| Formula | System | Theory | Remark | q_Bader(Pd) with the core hole (hole charge included) [e] |
|---|---|---|---|---|
| bare (111)-oriented palladium surface | surface Pd atom (bonded to 9 Pd, and to Mo of the adsorbate; 0.1 Å below the adsorbate-free surface's top heavy atom; one of 2 alike) beside the adsorbed product of the step MoCl5 → MoCl4* + Cl*, coverage 0.95 per nm² | r²SCAN on r²SCAN+rVV10 geometries | may be in another magnetic state; the product may have lower forms; may include a change of magnetic state | 0.15 |